Simulation summary

| crystal | case | method | remark | result |
|---|---|---|---|---|
| Mo(110) surface with a 1/2 ML (2×1) oxygen overlayer in threefold sites | surface Mo atom (bonded to O and 10 Mo, and to 2 C of the adsorbate; 0.9 Å below the adsorbate-free surface's top heavy atom) beside intact adsorbed CoCp(CO)2, areal coverage of 0.89 per square nanometer | PBEsol ΔSCF on r²SCAN+rVV10 geometries | its lab check passed, but had no case like this | core-level Mo 3d5/2 binding energy (from the Fermi level, calibrated to one measured line) 228.29 eV; core-level Mo 3d5/2 binding-energy shift (relative to the substrate's own line) 0.39 eV |
| amorphous HfO2 with 6.7 OH per nm² | reaction HfCp2Cl2 → HfC10H10Cl* + Cl* (HfCp2Cl2 = dichlorobis(cyclopentadienyl)hafnium), 1.19 nm² cell | r²SCAN+rVV10 | one patch of a glass that a learned potential made; the saddle covers only part of the step | Bader charge of the reacting O atom at the transition state -1.28 e; Bader charge of the reacting Cl atom at the transition state -0.70 e |
| amorphous SiO$_2$ with 4.1 OH/nm² | SiH4 adsorbed, 1.45 nm² surface unit cell | transition-state theory on optB88-vdW//r²SCAN+rVV10 | not checked against measurements; one patch of a glass that a learned potential made; the slab has a lower form | Arrhenius activation energy of molecular desorption (250 °C) 0.32 eV; log10 of the rate constant of molecular desorption in s⁻¹ (150 °C) 10.2; log10 of the rate constant of molecular desorption in s⁻¹ (250 °C) 11.0; log10 of the rate constant of molecular desorption in s⁻¹ (350 °C) 11.5; log10 of the rate constant of molecular desorption in s⁻¹ (450 °C) 11.8 |
| the product complex of the gas-phase silylation Ir(EtCp)(cod) + SiH4 → Ir(SiH3)(cod) + EtCpH | singlet; EtCpH: 1-ethylcyclopentadiene, cod: 1,5-cyclooctadiene | PW6B95-D3(BJ)//ωB97X-D3(BJ) | not checked against measurements | enthalpy at 298 K relative to the separated reactants -6.7 kJ/mol |
| layered hexagonal (held flat) ZnO with Mg on 16.7% of the cation sites | clamped to the wurtzite phase's (0001) plane at -2% biaxial strain, one quasi-random Zn40Mg8O48 cell | GGA-PBEsol | the same calculation in HSE06 missed its lab check | calculated band gap (counting any defect levels) 1.13 eV |
| clean (100) surface of silicon with p(2×2) ordering of buckled dimers | C atom (in C3H9Si; bonded to 3 H and Si; one of 3 alike) of the adsorbed product of the step SiMe3Cl → SiMe3* + Cl*, areal coverage of 0.85 per square nanometer | r²SCAN+rVV10 | the product may have lower forms | bond length C-H 1.09 Å; bond length C-Si 1.87 Å; height above the adsorbate-free surface's top heavy atom 2.8 Å |
| AlN (wurtzite), Mg content 8.33% and Hf content 8.33% of cation sites | (0001) epitaxial film, -2% biaxial strain, alloy modeled by one Al$_{40}$Mg$_4$Hf$_4$N$_{48}$ SQS | r²SCAN | not checked against measurements | lattice constant a 3.111 Å; lattice constant c 5.078 Å |
| gas-phase dissociation 1,4-C6H4F2⁺ → C6H4F (SMILES Fc1cc[c]cc1) + F⁺ | parent molecule: 1,4-difluorobenzene | ωB97M-V//ωB97X-D3(BJ) | not checked against measurements | dissociation energy at 0 K 14.00 eV |